initially bare hexagonal La2O3(0001), after adsorbing 1.7 HCl per nm², 1.20 nm² cell
functional: r²SCAN+rVV10
remark: from a provisional projection
mean ICOHP per H-O bond, added H with 1 O neighbors: -9.40 eV
ICOBI bond index of the H–O bonds, averaged over added H with O coordination number 1: 0.82

amorphous Ta₂O₅ with OH (rearranged, 1.6 HCl adsorbed per nm²), 1.27 nm² cell
functional: r²SCAN+rVV10
remark: from a provisional projection; one patch of a glass that a learned potential made; the starting surface has a lower form
mean ICOHP per H-O bond, added H with 1 O neighbors: -9.36 eV
ICOBI bond index of the H–O bonds, averaged over added H with O coordination number 1: 0.76